Simulation summary

[r2SCAN on PBEsol geometries] Pd2Si in P-62m, no. 189, random substitution of silicon by palladium, 3.2 defects per 100 lattice sites, i.e. 10% of the Si sublattice (remark: many defects may have changed form on relaxing): approximate relative contribution of silicon to the PDOS at E_F = 11 %, approximate relative contribution of palladium to the PDOS at E_F = 89 %